BiGa4AgRh2Ni3 (space group P4/nmm, #129) / r2SCAN / calculated band gap Eg 0.00 eV
GaCrB2O6 (space group R-3, #148) / HSE06 / calculated band gap Eg 5.08 eV
copper(II) metavanadate (space group P21/c, #14) / HSE06 / calculated band gap Eg 3.58 eV
ZnPbO2 (space group Pnnm, #58) / r2SCAN / calculated band gap Eg 2.85 eV
cadmium germanium nitride (space group I-42d, #122) / HSE06 / calculated band gap Eg 2.05 eV
ThRa4O6 (space group R-3c, #167) / HSE06 / calculated band gap Eg 3.87 eV
GaIrB2O6 (space group R-3, #148) / HSE06 / calculated band gap Eg 4.35 eV
NbO(PO4) (space group P4/nmm) / HSE06 / calculated band gap Eg 4.99 eV
SnAl7Zn7AuP8S8 (space group R3m, #160) / r²SCANh / calculated band gap Eg 1.85 eV
wollastonite (monocalcium silicate) (space group P-1, #2) / HSE06 / calculated band gap Eg 6.67 eV
Mg2Li4GeSi3Te4S8 (space group P1, #1) / HSE06 / calculated band gap Eg 2.60 eV
GaRh5Nb5Ge4 (space group I-4, #82) / r2SCAN / calculated band gap Eg 0.00 eV
Bi2Ca9Te6 (space group Cmc21, #36) / r²SCAN+rVV10 / calculated band gap Eg 0.83 eV
dysprosium sulfide fluoride (space group P4/nmm, #129) / HSE06 (remark: 4f levels left out) / calculated band gap Eg 2.16 eV
AlCa2SbO6 (space group R-3, #148) / HSE06 / calculated band gap Eg 5.08 eV
ThRhBi2Ag20F32 (space group I-42m, #121) / HSE06 / calculated band gap Eg 1.88 eV
InBiK2S4 (space group P2/c, #13) / r²SCAN+rVV10 / calculated band gap Eg 2.32 eV
Li3Cu(SO4)2·2H2O (space group P1) / HSE06 / calculated band gap Eg 4.36 eV
Li2InGaSi2Te2Se6 (space group P1) / HSE06 / calculated band gap Eg 2.69 eV
Ba2Sn (space group Pnma) / HSE06 / calculated band gap Eg 0.37 eV
MoTeO6 (space group R-3) / r²SCAN+U / calculated band gap Eg 2.05 eV
trimagnesium dinitride (space group R-3, #148) / HSE06 / calculated band gap Eg 1.04 eV; vs experiment: Mg3N2 (anti-bixbyite, Ia-3): band gap = 2.8 eV
LaK3F6 (space group Ia-3, #206) / HSE06 / calculated band gap Eg 8.10 eV
InLi2BS4 (space group Pc, #7) / HSE06 / calculated band gap Eg 4.01 eV